1. the reaction CH2CO* → CH2* + CO* on Ir(100): r²SCAN+rVV10//rev-vdW-DF2 (remark: not checked against measurements) ΔE of reaction with adsorbates at infinite separation -0.65 eV
2. vitreous GeS₂, reaction Ge-S + H2 → Ge-H + H-S of one molecule with one Ge-S bond, one typical bond, r = 2.26 Å, θ(Ge–S–Ge) = 82°, nearest neighbors of attacked Ge: 4 S, of leaving S: 2 Ge: r²SCAN+rVV10 (remark: this method missed its lab check on reaction energies; a learned potential made the glass) reaction energy relative to the gas-phase molecule and the pristine glass (negative = exothermic) 0.32 eV
3. hydroxylated rutile SnO₂(110) with 4.7 terminal OH and 4.7 μ-OH per nm², reaction O-H* + Sn(OMe)4 → O-Sn(OMe)3* + MeOH (first ligand exchange), in-plane supercell area 1.29 nm²: RPBE//r²SCAN+rVV10 (remark: not checked against measurements; sensitive to the slab's thickness) energy change from the separated reactants to the separated products, at the energetically preferred site found -0.01 eV
4. vitreous InGaZnO₄, reaction In-O + H2S → In-SH + H-O of one molecule with one In-O bond, minimum over the sampled bonds of this type: r²SCAN on r²SCAN+rVV10 geometries (remark: the same calculation in r2SCAN+rVV10 missed its lab check on reaction energies; a learned potential made the glass; the search is unsure in glasses with a metal; the attacked bond doesn't fully break) reaction energy relative to the gas-phase molecule and the pristine glass (negative = exothermic) 0.03 eV
5. bare AlN(10-10), reaction ZnEt2 → ZnEt* + Et* (dissociative adsorption), 0.93 nm² cell: r²SCAN+rVV10 (remark: not checked against measurements) reaction energy relative to the separated reactants -2.84 eV
6. reaction Al(CH3CH(CH2)CH3)3* → Al(CH3CH(CH2)CH3)2* + CH3CH(CH2)CH3* on Al/Cu-terminated η2-CuAl(001) (axes b < c < a): r²SCAN+rVV10//rev-vdW-DF2 (remark: this method puts whole depositions too far uphill; a pose with a barely broken bond is lower) ΔE of reaction with adsorbates at infinite separation -0.46 eV
7. AlClF₂* → AlClF* + F* step on Al-terminated D0₂₃-ZrAl₃(110): RPBE//rev-vdW-DF2 (remark: this method puts whole depositions too far uphill) ΔE of reaction with adsorbates at infinite separation 0.23 eV
8. hydrogenated amorphous carbon (a-C:H) with 36% H (modelled as C96H54), reaction C-C + HBr → C-Br + H-C of one molecule with one C-C bond, at one 1.58 Å bond picked for a low transition state, with the attacked C bonded to 1 H and 2 C, and the leaving C to 4 C at angles of 91°, 113° and 133° to the bond: r²SCAN+rVV10 (remark: this method missed its lab check on reaction energies; the glass is a bond-switching model; the search may have missed a lower form) reaction energy relative to the gas-phase molecule and the pristine glass (negative = exothermic) -1.05 eV
9. α-cristobalite SiO₂(101) with single silanols (one OH per surface Si) at 4.9 per nm², reaction O-AlMe(OiPr)* + OH → O-Al(OH)(OiPr)* + Me (ligand's substitution by a radical; following O-H* + AlMe2(OiPr) → O-AlMe(OiPr)* + CH4; the grafted Al is bonded to one O and one OH of the surface), in-plane supercell area 1.63 nm²: HSE06-D3(BJ)//r²SCAN+rVV10 (remark: not checked against measurements) E_rxn (separated products vs. separated reactants) -1.89 eV, E_rxn with the gaseous product still adsorbed, relative to the separated reactants -2.23 eV, desorption energy E_des (gaseous product) 0.34 eV
10. a-Si₃N₄ surface at coverages of 4.3 nm⁻² for NH₂ and 4.3 nm⁻² for NH, etch step (*N)SiF3 + H2O(g) → *NH + SiF3(OH)(g) (H2O breaking the last Si-N back bond; once the site has reacted with 2 HF), Si site with initial Si-F bond lengths of 1.58, 1.58 and 1.58 Å and Si-N of 1.67 Å, cleavage of the 1.67 Å bond, 1.16 nm² surface cell: r²SCAN+rVV10 (remark: not checked against measurements; its edge-sharing tetrahedra may be unusually reactive; one patch of a glass that a learned potential made; one site of one small amorphous model; the surface is metastable, as it has a lower form) energy of reaction for infinitely separated reactants and products 0.21 eV, energy of reaction from infinitely separated reactants to surface-bound products prior to desorption -0.80 eV, desorption energy E_des of the volatile product 1.01 eV
11. elementary step CH₃C* + * → CH₂C* + H* on Ni₂Al₃(101̄1) with Al termination: r²SCAN+rVV10//rev-vdW-DF2 (remark: not checked against measurements) ΔE of reaction with adsorbates at infinite separation 0.32 eV
12. fragmentation of adsorbed SiF₄ into adsorbed SiF₃ and one fluorine adatom on the Si-terminated (112) face of tetragonal WSi₂ with silicon predeposited at an areal density of 14.5 atoms/nm², slab cell with a surface area of 1.24 nm²: rev-vdW-DF2 (remark: not checked against measurements; an adsorbed state may be short-lived; the surface itself rearranges; the search may have missed a lower arrangement of the layer) ΔE of reaction with adsorbates at infinite separation -0.99 eV
13. H₂* dissociation to 2 H* on C₆H₆/Mo(321) at a coverage of 1.8 C₆H₆/nm², slab cell with a surface area of 1.67 nm²: RPBE//rev-vdW-DF2 (remark: not checked against measurements; it may split as it lands) ΔE of reaction with adsorbates at infinite separation -1.19 eV
14. elementary step CH₂OH* → CHOH* + H* on the Al/Cu-terminated θ-CuAl₂(101) surface: optB88-vdW//rev-vdW-DF2 (remark: not checked against measurements) ΔE of reaction with adsorbates at infinite separation 0.58 eV
15. formation of cyclo[CH₂CH₂CHCHCH]* and H* from cyclo[CH₂CH₂CH₂CHCH]* on the HfN(100) facet with Hf/N termination: RPBE//rev-vdW-DF2 (remark: not checked against measurements) ΔE of reaction with adsorbates at infinite separation -0.05 eV
16. otherwise clean Si₀.₅Ge₀.₅(001)-(2×1) strained to the Si lattice constant (−2.0%), reaction CH2* → CH* + H* (decomposition of an adsorbed fragment; the group's H moves to a surface Si atom that is two bonds from its site) bridging the two atoms of one dimer (Si and Si), in-plane supercell area 2.36 nm²: HSE06-D3(BJ)//r²SCAN+rVV10 (remark: not checked against measurements; one random arrangement of the alloy) E_rxn 0.61 eV, reaction energy to the product, at the best site found 0.55 eV
17. elementary step AlH(CH₃)₂* → Al(CH₃)₂* + H* on NiAl(110) (Al/Ni termination, PF₃ precoverage 3.2 nm⁻²), slab cell with a surface area of 0.94 nm²: optB88-vdW//rev-vdW-DF2 (remark: this method puts whole depositions too far uphill) ΔE of reaction with adsorbates at infinite separation -0.07 eV
18. SiHF₂* dissociation to SiF₂* + H* on the Ti₅Si₃(0001) surface exposing both Si and Ti: RPBE//rev-vdW-DF2 (remark: not checked against measurements; the program warned about an electronic state) ΔE of reaction with adsorbates at infinite separation -0.59 eV
19. reaction of adsorbed MoI₄ with adsorbed SiCl₃ to adsorbed MoI₃ and adsorbed SiCl₃I on Mo/Si-terminated tetragonal MoSi₂(110): RPBE//rev-vdW-DF2 (remark: this method puts whole depositions too far uphill) ΔE of reaction with adsorbates at infinite separation 0.65 eV
20. vitreous HfSiO₄, reaction Hf-O + H2S → Hf-SH + H-O of one molecule with one Hf-O bond, for one 1.97 Å Hf–O bond selected for low product energy, attacked Hf coordinated by 6 O, leaving O by 2 Hf, Hf–O–Hf angle 107°: r²SCAN on r²SCAN+rVV10 geometries (remark: the same calculation in r2SCAN+rVV10 missed its lab check on reaction energies; a learned potential made the glass; other bonds change too; the search is unsure in glasses with a metal; the attacked bond doesn't fully break) reaction energy relative to the gas-phase molecule and the pristine glass (negative = exothermic) -0.73 eV
21. bare (001)-oriented monoclinic ZrO₂ surface, etch step *OH + *OH → *O + H2O(g) (H2O forming from OH and a neighbouring OH; once the site has reacted with 2 HCl), A_cell = 1.07 nm²: HSE06-D3(BJ)//r²SCAN+rVV10 (remark: not checked against measurements; the initial surface may have a lower form; the product is barely a minimum; the surface is metastable, as it has a lower form) E(adsorbed products) − E(reactants), before desorption 1.29 eV
22. reaction SiH₃Cl* → SiH₂Cl* + H* on Si-terminated IrSi(011) (axes b < a < c) precovered with 19.1 Ir per nm², slab cell with a surface area of 1.57 nm²: r²SCAN+rVV10//rev-vdW-DF2 (remark: not checked against measurements; it may split as it lands; an adsorbed state may be short-lived) ΔE of reaction with adsorbates at infinite separation -2.01 eV
23. Si(110) surface with each topmost Si atom bonded to one H atom, etch step (*Si)(*SiH)2SiH → the surface without it + SiH2(g) (SiH2 leaving, with its neighbour's H), A_cell = 1.25 nm²: r²SCAN+rVV10 (remark: this method missed its lab check on desorption; for the first to leave a perfect terrace) ΔE_r (final state: separated products) 5.84 eV
24. surface reaction SiH₃F* → SiH₃* + F* over ZrSi₂(021), Si-terminated, axes c < a < b: r²SCAN+rVV10//rev-vdW-DF2 (remark: not checked against measurements) ΔE of reaction with adsorbates at infinite separation -1.21 eV
25. Cl-transfer step SiCl₃OC(CH₃)(CHC(CH₃)(O))* → SiCl₂OC(CH₃)(CHC(CH₃)(O))* + Cl* on the Sc/Si-terminated ScSi(010) surface (axes c < a < b): optB88-vdW//rev-vdW-DF2 (remark: not checked against measurements; a lower, chelated state may have been missed) ΔE of reaction with adsorbates at infinite separation -2.45 eV
26. otherwise H-passivated Ge(001)-2×1 surface, reaction SiHCl3(g) → SiHCl2* + Cl* (dissociative adsorption; SiHCl2 goes to the Ge atom and Cl to the B atom) at the two atoms of one dimer (bare Ge and bare B), in-plane supercell area 2.56 nm²: HSE06-D3(BJ)//r²SCAN+rVV10 (remark: not checked against measurements; its electronic state is in doubt) reaction energy relative to the separated reactants -1.45 eV, reaction energy relative to the separated reactants, product at the best site found -1.76 eV
27. GaN(101̄0) surface with one NH₂ on every surface Ga atom and one H on every surface N atom, etch step *Ga + *NH2 + HCl(g) → *Ga-Cl + NH3(g) (HCl turning NH2 into NH3), A_cell = 0.99 nm²: r²SCAN+rVV10 (remark: not checked against measurements) energy of reaction for infinitely separated reactants and products -0.99 eV, rxn energy (sep. reactants → sep. products, best site found) -1.14 eV
28. reaction CoH(tmeda)Cl* + H* → Co(tmeda)Cl* + H2* on Co(0001), tmeda: tetramethylethylenediamine: optB88-vdW//rev-vdW-DF2 (remark: this method puts whole depositions too far uphill; a pose with a barely broken bond is lower) ΔE of reaction with adsorbates at infinite separation 0.86 eV
29. the reaction CH3OH* → CH3* + OH* on Ru(10-15) precovered with 1.8 acac per nm², 1.69 nm² cell, acac: acetylacetonate: rev-vdW-DF2 (remark: not checked against measurements) ΔE of reaction with adsorbates at infinite separation -1.02 eV
30. clean InAs(110) surface, etch step (*As)2(*AsCl)InCl → the surface without it + InCl(g) (InCl leaving; once the site has reacted with 1 Cl2), 1.57 nm² slab cell: r²SCAN+rVV10 (remark: not checked against measurements; other bonds change too) net reaction energy after product desorption 2.52 eV, desorption energy of the product molecule 1.03 eV
31. vitreous Hf₂Si₂O₅N₂, reaction Hf-N + HCl → Hf-Cl + H-N of one molecule with one Hf-N bond, minimum over the sampled bonds of this type: rev-vdW-DF2 on r²SCAN+rVV10 geometries (remark: the same calculation in r2SCAN+rVV10 missed its lab check on reaction energies; a learned potential made the glass; the search is unsure in glasses with a metal; the attacked bond doesn't fully break) reaction energy relative to the gas-phase molecule and the pristine glass (negative = exothermic) -1.22 eV
32. Mo(HBr)NBr₂* → MoNBr₂* + HBr* on the Mo/N-terminated β-Mo₂N(001) surface: optB88-vdW//rev-vdW-DF2 (remark: this method puts whole depositions too far uphill; a bond is so stretched that an adsorbate may be little more than its pieces) ΔE of reaction with adsorbates at infinite separation -0.06 eV